Within PBE+D3(BJ), tetragonal tungsten trisulfide (P-42₁m) is found to have a V/N of 30.0 Å^3/atom.

Within EAM (force field), Fe9CoPtPd (Pm) is found to have a V/N of 11.8 Å^3/atom.